Calculated properties

[PBEsol ΔSCF on r2SCAN geometries] TiN(111)/orthorhombic Hf0.5Zr0.5O2/TiN(111) stack, N atom (bonded to 2 Ti at 2.10 to 2.16 Å and 3 Zr at 2.16 to 2.26 Å; 2.4 Å from the defect's centre; 1.3 Å outside the electrode's outer plane that the polarization points towards) at a Ti vacancy (in the electrode's outer plane that the polarization points towards) in a stack (remark: atoms' shifts narrowly missed their lab check; one small model of the interface; atoms move off their sites; the stack's own moments are left out): N 1s core-electron binding energy (CEBE) from the Fermi level, with one-line calibration to experiment = 397.20 eV, shift in the nitrogen 1s binding energy from its average in the interior of the electrode in the structure without the defect = -0.12 eV, N 1s initial-state shift with respect to the average binding energy in the electrode interior of the defect-free stack = -0.25 eV, N 1s final-state shift vs. the mean peak position in the electrode interior in the absence of the defect = 0.13 eV
[HSE06 ΔSCF on r2SCAN+rVV10 geometries] dehydrated amorphous SiO2 with strained, exposed Si sites and 1.4 free OH/nm², N atom (in C2H8NSi; bonded to 2 C and Si) of reacted SiH3(NMe2) (split into C2H8NSi (on O) and H (on Si)), coverage = 0.69/nm2 (remark: its lab check passed, but had no case like this; one small patch, and a learned potential made the glass; the surface is metastable, as it has a lower form; other products may be lower): E_B(N 1s) (adsorbate-free surface E_vac = 0, calibrated to one experimental line) = 404.35 eV
[HSE06 ΔSCF] a-HfO2/a-InGa3Zn2O8 stack, added N atom (bonded to 2 Ga at 1.90 to 1.99 Å, 1 Zn at 1.95 Å and 1 Hf at 2.39 Å; 0.7 Å into the amorphous InGa3Zn2O8 from the interface) at an O vacancy with 2 N in place of 2 O beside it (charge 0; 0.2 Å into the amorphous InGa3Zn2O8 from the interface) in a stack (remark: atoms' shifts narrowly missed their lab check; one small model of the interface; includes a wider rearrangement of the stack; atoms move off their sites): N 1s core level to amorphous InGa3Zn2O8 VBM energy separation (calibrated to one measured peak) = 394.27 eV
[r2SCAN ΔSCF on r2SCAN+rVV10 geometries] clean Mo(110), N atom (in C10H24N3W; bonded to C and W, and to Mo of the surface) of reacted W(NtBu)2(NMe2)2 (split into C10H24N3W (on Mo) and C2H6N (on Mo)), coverage = 0.65/nm2 (remark: its lab check passed, but had no case like this; other products may be lower): E_B(N 1s) (E_F = 0, calibrated to one experimental line) = 397.29 eV
[PBEsol ΔSCF on r2SCAN+rVV10 geometries] ZnO(10-10) (wurtzite, clean surface), N atom (in C2H6N; bonded to 2 C, and to 2 Zn of the surface) of the adsorbed product of the step ZrCp(NMe2)3 → Zr(C5H5)(NMe2)2* + NMe2*, coverage = 0.75/nm2 (remark: its lab check passed, but had no case like this; the product may have lower forms): E_B(N 1s) (adsorbate-free surface E_vac = 0, calibrated to one experimental line) = 403.07 eV
[r2SCAN ΔSCF on r2SCAN+rVV10 geometries] clean Cu(100), N atom (in C6H16NSi; bonded to 2 C and Si) of reacted SiH3(NiPr2) (split into C6H16NSi (on Cu) and H (on Cu)), coverage = 0.99/nm2 (remark: its lab check passed, but had no case like this; other products may be lower): E_B(N 1s) (E_F = 0, calibrated to one experimental line) = 397.92 eV
[PBEsol ΔSCF on r2SCAN+rVV10 geometries] clean (10-10) surface of GaN, N atom (in H3N2; bonded to 2 H and N, and to Ga of the surface; donating an H bond to N) of the adsorbed product of the step N2H4 → NHNH2* + H* (N2H4 dissociates at a bond to H), coverage = 1.01/nm2 (remark: its lab check passed, but had no case like this; the product may have lower forms): E_B(N 1s) (adsorbate-free surface E_vac = 0, calibrated to one experimental line) = 405.75 eV, binding energy offset of the nitrogen 1s photoemission peak from the substrate's own peak = 3.67 eV
[r2SCAN ΔSCF on r2SCAN+rVV10 geometries] pristine β-Si3N4(10-10), surface N atom (bonded to 3 Si; 2.0 Å below the adsorbate-free surface's top heavy atom; one of 2 alike) beside intact adsorbed CO, coverage = 0.76/nm2 (remark: its lab check passed, but had no case like this; a bond of the surface opens): E_B(N 1s) (adsorbate-free surface E_vac = 0, calibrated to one experimental line) = 403.33 eV, binding energy offset of the nitrogen 1s photoemission peak from the substrate's own peak = -0.18 eV, initial-state N 1s chemical shift referenced to the substrate signal = -0.03 eV, relaxation contribution to the N 1s chemical shift with respect to the substrate peak = -0.15 eV
[PBEsol ΔSCF on r2SCAN+rVV10 geometries] hydroxyl-covered monoclinic HfO2(001) with a bridging OH density of 7.6 × 10¹⁴ cm⁻², N atom (bonded to 2 C and Hf; one of 2 alike) of intact adsorbed Hf(NMe2)4, coverage = 0.95/nm2 (remark: its lab check passed, but had no case like this; at best metastable, as a reacted form is lower): E_B(N 1s) (adsorbate-free surface E_vac = 0, calibrated to one experimental line) = 402.82 eV
[RPBE ΔSCF on r2SCAN+rVV10 geometries] clean Rh(111), N atom (in C2H6N; bonded to 2 C, and to 2 Rh of the surface) of the adsorbed product of the step SiMe3* → SiMe2* + Me* (earlier: SiMe3(NMe2) dissociates at its bond to NMe2), coverage = 1.01/nm2 (remark: its lab check passed, but had no case like this; the product may have lower forms): E_B(N 1s) (E_F = 0, calibrated to one experimental line) = 398.45 eV
[r2SCAN ΔSCF on r2SCAN+rVV10 geometries] bare Co(0001), N atom (bonded to N and C, and to 2 Co of the surface) of intact adsorbed benzotriazole, coverage 1.19 per nm² (remark: its lab check passed, but had no case like this): E_B(N 1s) (E_F = 0, calibrated to one experimental line) = 399.56 eV
[LAK ΔSCF on r2SCAN geometries] monoclinic HfO2(010) between Mo(110) electrodes, added N atom (bonded to 3 Mo at 2.08 to 2.26 Å and 2 Hf at 2.20 to 2.24 Å; 1.4 Å outside the electrode's outer plane) at N on O's site (1.4 Å outside the electrode's outer plane) in a stack (remark: atoms' shifts narrowly missed their lab check; one small model of the interface; the oxide's binding energies are probably too high): N 1s core-electron binding energy (CEBE) from the Fermi level, with one-line calibration to experiment = 396.69 eV